{"compound": "Sc5CoAg4", "space_group": "P4/mmm", "method": "GGA-PBEsol", "lowest q = 0 optical phonon frequency ν_opt (minus sign if imaginary) [cm⁻¹]": 48.18}
{"compound": "La4Y4Sc", "space_group": "I4/mmm", "method": "r²SCAN", "lowest q = 0 optical phonon frequency ν_opt (minus sign if imaginary) [cm⁻¹]": 48.12}
{"compound": "SrPt2CuSi2", "space_group": "P-3m1", "method": "GGA-PBEsol", "lowest q = 0 optical phonon frequency ν_opt (minus sign if imaginary) [cm⁻¹]": 69.46}
{"compound": "FrLuS2", "space_group": "P63/mmc", "method": "GGA-PBEsol", "lowest q = 0 optical phonon frequency ν_opt (minus sign if imaginary) [cm⁻¹]": 35.40}
{"compound": "Ir2PdSi2", "space_group": "P4/mbm", "method": "SevenNet-0 (machine-learned potential)", "lowest q = 0 optical phonon frequency ν_opt (minus sign if imaginary) [cm⁻¹]": 37.77}
{"compound": "Y3Sc2", "space_group": "R-3m", "method": "GGA-PBEsol", "lowest q = 0 optical phonon frequency ν_opt (minus sign if imaginary) [cm⁻¹]": 50.14}
{"compound": "ordered Mg0.5Hg0.5Te", "space_group": "P3m1", "method": "PET-MAD-S 1.6 (machine-learned potential)", "lowest q = 0 optical phonon frequency ν_opt (minus sign if imaginary) [cm⁻¹]": 32.81}
{"compound": "K2N2F", "space_group": "C2/m", "method": "GGA-PBEsol", "lowest q = 0 optical phonon frequency ν_opt (minus sign if imaginary) [cm⁻¹]": 104.2}
{"compound": "AuGaSe2", "space_group": "I-42m", "method": "PET-OMAD-S (machine-learned potential)", "lowest q = 0 optical phonon frequency ν_opt (minus sign if imaginary) [cm⁻¹]": 45.09}
{"compound": "Mg4IrRhGe2", "space_group": "P-6m2", "method": "GGA-PBEsol", "lowest q = 0 optical phonon frequency ν_opt (minus sign if imaginary) [cm⁻¹]": 81.76}
{"compound": "Pb4SnSe4Te", "space_group": "Cm", "method": "PET-OMat-S (machine-learned potential)", "lowest q = 0 optical phonon frequency ν_opt (minus sign if imaginary) [cm⁻¹]": 21.01}
{"compound": "Ge4C", "space_group": "C2/m", "method": "PET-OMat-S (machine-learned potential)", "lowest q = 0 optical phonon frequency ν_opt (minus sign if imaginary) [cm⁻¹]": 64.28}
{"compound": "W7Mo5", "space_group": "C2/m", "method": "PET-OMat-S (machine-learned potential)", "lowest q = 0 optical phonon frequency ν_opt (minus sign if imaginary) [cm⁻¹]": 98.23}
{"compound": "ordered ScTa0.5Nb0.5Ge", "space_group": "P-4m2", "method": "MACE-MPA-0 (machine-learned potential)", "lowest q = 0 optical phonon frequency ν_opt (minus sign if imaginary) [cm⁻¹]": 106.9}
{"compound": "Hf3RhS6", "space_group": "R-3", "method": "GGA-PBEsol", "lowest q = 0 optical phonon frequency ν_opt (minus sign if imaginary) [cm⁻¹]": 100.3}
{"compound": "TlMnSbI6", "space_group": "P312", "method": "SevenNet-0 (machine-learned potential)", "lowest q = 0 optical phonon frequency ν_opt (minus sign if imaginary) [cm⁻¹]": 21.15}
{"compound": "BaV2CoO8", "space_group": "P-3", "method": "SevenNet-0 (machine-learned potential)", "remark": "doubtful: it relaxed to a cell whose proportions differ from the given one's by over 8%", "lowest q = 0 optical phonon frequency ν_opt (minus sign if imaginary) [cm⁻¹]": 58.91}
{"compound": "Pd2AuBi4", "space_group": "R-3m", "method": "MACE-MPA-0 (machine-learned potential)", "lowest q = 0 optical phonon frequency ν_opt (minus sign if imaginary) [cm⁻¹]": 36.11}
{"compound": "LiPoO2Br", "space_group": "P21/m", "method": "GGA-PBEsol", "lowest q = 0 optical phonon frequency ν_opt (minus sign if imaginary) [cm⁻¹]": 71.79}
{"compound": "Ba2Sr3Ca4", "space_group": "C2/m", "method": "GGA-PBEsol", "lowest q = 0 optical phonon frequency ν_opt (minus sign if imaginary) [cm⁻¹]": 47.49}
{"compound": "Mg2Al2S2Se3", "space_group": "P-3m1", "method": "PET-OMat-S+D3(BJ) (machine-learned potential)", "lowest q = 0 optical phonon frequency ν_opt (minus sign if imaginary) [cm⁻¹]": 38.99}
{"compound": "Ti3MoC4", "space_group": "R-3m", "method": "GGA-PBEsol", "lowest q = 0 optical phonon frequency ν_opt (minus sign if imaginary) [cm⁻¹]": 128.0}
{"compound": "Hf2Zr2NbN5", "space_group": "Imm2", "method": "PET-OMAD-S (machine-learned potential)", "lowest q = 0 optical phonon frequency ν_opt (minus sign if imaginary) [cm⁻¹]": 64.56}
{"compound": "SrAg5Se4", "space_group": "Immm", "method": "PET-OMat-S (machine-learned potential)", "lowest q = 0 optical phonon frequency ν_opt (minus sign if imaginary) [cm⁻¹]": 32.73}
{"compound": "TiIrPdCu", "space_group": "F-43m", "method": "GGA-PBEsol", "lowest q = 0 optical phonon frequency ν_opt (minus sign if imaginary) [cm⁻¹]": 150.7}
{"compound": "V2Mn3CoSi2", "space_group": "R3m", "method": "PET-OMat-S (machine-learned potential)", "lowest q = 0 optical phonon frequency ν_opt (minus sign if imaginary) [cm⁻¹]": 185.1}
{"compound": "Y4CuZn2Ga", "space_group": "R-3m", "method": "MACE-MPA-0 (machine-learned potential)", "lowest q = 0 optical phonon frequency ν_opt (minus sign if imaginary) [cm⁻¹]": 64.01}
{"compound": "Ti6CN3", "space_group": "P21/m", "method": "PET-OMat-S (machine-learned potential)", "lowest q = 0 optical phonon frequency ν_opt (minus sign if imaginary) [cm⁻¹]": 144.6}
{"compound": "Pt2Ni2Cu5Al", "space_group": "C2", "method": "GGA-PBEsol", "lowest q = 0 optical phonon frequency ν_opt (minus sign if imaginary) [cm⁻¹]": 76.49}
{"compound": "Mn4FeAl5", "space_group": "P4/mmm", "method": "MACE-MPA-0 (machine-learned potential)", "lowest q = 0 optical phonon frequency ν_opt (minus sign if imaginary) [cm⁻¹]": 90.67}
{"compound": "Ir3RhAl4", "space_group": "I4/mmm", "method": "PET-OMAD-S (machine-learned potential)", "lowest q = 0 optical phonon frequency ν_opt (minus sign if imaginary) [cm⁻¹]": 111.9}
{"compound": "Sc2SnN", "space_group": "P63/mmc", "method": "GGA-PBEsol", "lowest q = 0 optical phonon frequency ν_opt (minus sign if imaginary) [cm⁻¹]": 64.06}